Computed values

1. amorphous InGaZnO4 with 6.9 OH/nm², reaction O-H* + Si2Cl6 → O-Si(SiCl3)Cl2* + HCl (first ligand exchange; SiCl3 = trichlorosilyl), A = 1.16 nm² per surface cell: r2SCAN+rVV10 (remark: this method missed its lab check on barriers; a barrierless path may exist; a more strongly bound state lies off this path; one patch of a glass that a learned potential made) activation energy from the adsorbed state 0.40 eV, maximum uphill energy along the full pathway through desorption, from any state to any later one 0.51 eV
2. vacant O site near the junction of Si4O5N2 with the (001) surface of Si, at a depth of 1.3 Å in amorphous Si4O5N2 from interface 2, 2-fold coordinated by Si: HSE06 hybrid DFT (remark: one site in one model; one charge is only metastable; this method missed its lab check) total mass-weighted displacement, +2/+1 3.2 amu^½ Å
3. dissociation of adsorbed SiClF3 into adsorbed SiF3 and adsorbed Cl on the Ru/Si-terminated (110) surface of CsCl-type RuSi: RPBE//rev-vdW-DF2 TS energy vs. gas-phase reactant 1.18 eV
4. amorphous Si3N4 with surface densities of 4.3 NH2 and 4.3 NH per nm², reaction N-H* + MoCl5 → N-MoCl4* + HCl at a full inhibitor layer of 1,2-ethanedithiol (bound by ethanedithiol + NH2* → C2H5S2* + NH3; 3.4 per nm²), A = 1.16 nm² per cell: r2SCAN+rVV10 (remark: one patch of a glass that a learned potential made; the reference layer relaxed to a lower form; the slab has a lower form) reacting Mo···N separation at the transition state 2.11 Å, reacting N···H separation at the transition state 1.40 Å, reacting Mo···Cl separation at the transition state 3.79 Å, reacting H···Cl separation at the transition state 1.56 Å
5. gas-phase ion-pair formation e⁻ + SiH3(dmae) → SiH3⁻ + dmae⁺ (rearranged) + e⁻, dmae: 2-dimethylaminoethoxo: CCSD(T)//ωB97X-D3(BJ) (remark: not checked against measurements) thermochemical reaction threshold ΔE(0 K) 8.17 eV
6. surface formed by adsorbing HCl on bare rutile TiO2(110) at an areal density of 2.6 nm⁻², reaction HCl(g) → HCl(surface, split or whole), surface area of 1.15 nm² per cell: RPBE//r2SCAN+rVV10 (remark: not checked against measurements; sensitive to the slab's thickness) mean reaction energy between zero coverage and this coverage -0.53 eV, average ΔE of reaction over the coverage range from 1.7 per nm² to the present coverage -0.27 eV
7. AlH(CH3)2 + SiH2Cl2 → AlH2(CH3) + SiHCl2CH3 (gas-phase ligand exchange): PBE0-D3(BJ)//ωB97X-D3(BJ) (remark: not checked against measurements) enthalpy of reaction at 298 K -15.4 kJ/mol
8. TiCl4 adsorbed on bare GaSb(110), coverage 0.63 per nm², intact: r2SCAN+rVV10 shortest adsorbate–surface Ti–Sb distance 3.08 Å, largest change in Ti-Cl bond length on adsorption 0.105 Å
9. Si2ON2 in Cmc21, Ti on Si's site: G₀W₀@r2SCAN + r2SCAN relaxation energies (remark: less sure for a partly filled d or f shell; a charge may not be stable; the host's gap may be too narrow; not converged with the cell's size; not checked against measurements) double acceptor level (−1/−2) above Ev 6.83 eV
10. TaNi2TeSe in Pnma, no. 62, r2SCAN cell and atomic positions, with c > a > b: DFT (PBEsol) (remark: without dispersion, so weakly bound layers or chains may lie too far apart) G/A (ballistic) across (111) 0.410 ×10¹⁵ S/m²
11. bare (100) face of TiN, full inhibitor layer of N,N-dimethylaniline (bound by PhNMe2 → C8H10N* + ½ H2), surface cell area 1.78 nm², 2.2 molecules nm⁻²: optB88-vdW//r2SCAN+rVV10 (remark: r2SCAN+rVV10 missed its lab check on layers' densities and losses; its electronic state is in doubt) average reaction energy per molecule -0.85 eV, reaction energy for re-adsorption of the most weakly bound molecule -1.14 eV
12. a-HfF4, reaction Hf* + 4 F* + C2H6(g) → Hf vacancy + HfF3(C2H5)(g) + HF(g) at a top Hf atom (originally bonded to 6 F), surface area of 1.39 nm² per cell: ωB97M-V//r2SCAN+rVV10 (remark: r2SCAN+rVV10 missed its lab check on which materials etch; one site of one small amorphous model) overall reaction energy per atom removed 5.35 eV
13. zinc-blende GaAs, Zr–vacancy pair moving on the Ga sublattice, path: the lowest for long-range travel, charge -2: DFT (PBEsol) activation barrier for hopping 1.85 eV
14. atomic I adsorbed on Si-terminated CoSi2(111) precovered with 16.1 Si per nm², in-plane cell area 1.12 nm²: RPBE//rev-vdW-DF2 (remark: the same calculation in rev-vdW-DF2 missed its lab check on clean surfaces) adsorption energy E_ads (negative = bound) -2.06 eV, adsorption energy relative to that on the clean surface (positive = destabilized) -0.10 eV
15. a free-standing (111) film of 5 cation layers cut from polar orthorhombic (Pca21) Hf0.5Zr0.5O2, polar axis c, Hf and Zr in alternate planes, with 2 × (O replaced by NH) on each face per 45 Å² cell: r2SCAN+rVV10 (remark: not checked against measurements; includes the effect of the field from its faces' net charge) excess normal force per unit width per face along the 7.14 Å cell edge (positive in tension) 2.31 N/m, excess in-plane normal force per unit width per face perpendicular to the 7.14 Å cell edge (positive in tension) 2.77 N/m, absolute off-diagonal in-plane component of the excess stress tensor per face, with one axis along the 7.14 Å cell edge 0.02 N/m
16. polar o-phase (Pca21) Hf0.25Zr0.75O2 containing uncompensated O vacancies at a site concentration of 3.12%, fully relaxed (zero stress), one Zr24Hf8O62 SQS realization, single ferroelectric domain, Voigt axes 1 ∥ long lattice vector and 3 ∥ P counted from fluorite: HSE06 hybrid DFT (remark: not checked against measurements) d33 piezoelectric coefficient -2.9 pm/V, d31 piezoelectric coefficient -3.3 pm/V, d32 piezoelectric coefficient -2.1 pm/V, d15 piezoelectric coefficient -3.4 pm/V, d24 piezoelectric coefficient 6.7 pm/V, thin-film piezoelectric coefficient d33,f along c, substrate-clamped -4.50 pm/V
17. N2O adsorbed on Ru(0001) precovered with 1.3 hfac per nm², 1.59 nm² cell, hfac: hexafluoroacetylacetonate: RPBE//rev-vdW-DF2 (remark: the same calculation in rev-vdW-DF2 missed its lab check on clean surfaces) adsorption energy E_ads (negative = bound) -0.11 eV
18. F interstitial in amorphous In-Ga-Zn-O (In:Ga:Zn = 5:1:3), defect charge -1, fluoride anion with one Zn–F bond of 2.00 Å and two In–F bonds of 2.24 and 2.57 Å: r2SCAN meta-GGA (remark: a learned potential made the glass) harmonic wavenumber of the highest localised defect vibration (host immobilised) 358 cm-1, Bader partial charge on that fluorine -0.80 e
19. F-43m InP containing 3.1×10²⁰ cm⁻³ of Se_P defects (1.56% of P sites), regular array of uncharged dopant atoms, r2SCAN+rVV10-optimized cell of the undoped host, spin-orbit effects omitted: LAK on r2SCAN geometries (remark: the same calculation in HSE06 missed its lab check) calculated Eg(doped) − Eg(undoped), taken between host-like band edges -0.025 eV
20. bare (110) face of NiAl, Cl atom (in CH3Cl2Si; bonded to Si; one of 2 alike) of reacted SiMeCl3 (split into CH3Cl2Si (on Ni) and Cl (on Al and Ni)), θ = 1.08 nm⁻²: PBEsol ΔSCF on r2SCAN+rVV10 geometries (remark: its lab check passed, but had no case like this; other products may be lower) Cl 2p3/2 core-level binding energy relative to EF (calibrated against one experimental peak) 199.19 eV
21. CH3CH(CH3)NC(CH3)(O)NCH(CH3)CH3 adsorbed on Cu(111): r2SCAN+rVV10//rev-vdW-DF2 (remark: the same calculation in rev-vdW-DF2 missed its lab check) formation energy relative to CH4(g), NH3(g), H2O(g) and H2(g) 8.46 eV
22. one Sb atom on a free-standing trigonal-prismatic (1H) WS2 monolayer with two adjacent S top-bottom pairs missing, adsorption site, 77-atom periodic sheet: r2SCAN+rVV10 absolute HOMO level on the vacuum scale, atom side -5.75 eV, LUMO level, with the atom-side vacuum level as zero -5.36 eV
23. neutral Cr atom interacting with a neutral Pb atom in vacuum, lowest-energy state found, with respect to the isolated atoms: scalar-relativistic MP2 (remark: not checked against measurements; lacks spin-orbit coupling, which matters here) potential energy of interaction with the atoms 1.6 Å apart 16.54 eV, potential energy of interaction with the atoms 1.8 Å apart 6.736 eV, potential energy of interaction with the atoms 2 Å apart 2.375 eV, potential energy of interaction with the atoms 2.2 Å apart 0.296 eV, potential energy of interaction with the atoms 2.4 Å apart -0.629 eV
24. the gas-phase reaction AlH(CH3)Cl → AlCl + CH4: PBE0-D3(BJ) ν‡ (magnitude of the imaginary frequency) 1459 cm-1, d(Al–C) at the transition state for the bond being cleaved 2.177 Å, d(Al–H) at the transition state for the bond being cleaved 1.57 Å, C-H bond length in the transition state (forming bond) 1.728 Å